crystal; symmetry; functional; electron effective mass m* [m0]; expt.
Cs2Er2PuS6; C2/m, monoclinic; r²SCAN+rVV10; 40.00; -
γ-silver(I) iodide; -; r²SCAN+rVV10; 0.21; AgI (phase not stated): electron mass = 0.53 m_e (weighted average over directions)
GaPTeSe3; P1; r²SCAN+rVV10; 0.61; -
RbCaTiF6; Imma, orthorhombic; r²SCAN+U; 12.00; -
Cs3Hg2Cl2F5; I4/mmm, tetragonal; r²SCAN+rVV10; 0.49; -
tetragonal strontium hafnium oxide; I4/mcm, tetragonal; DFT-r2SCAN; 0.64; -
CsYMo2O8; P2/c, monoclinic; DFT-r2SCAN; 3.30; -
C12H10Br2CdN4S2; C2/c, monoclinic; r²SCAN+rVV10; 25.00; -
MnCrTeO6; C2/c; r²SCAN+U; 1.90; -
K2BaPuO4; P2/m, monoclinic; DFT-r2SCAN; 2.10; -
RbTlCo2Br8; P-1; r²SCAN+U+rVV10; 18.00; -
Ag2CdCl4; I-42m, tetragonal; r²SCAN+rVV10; 0.37; -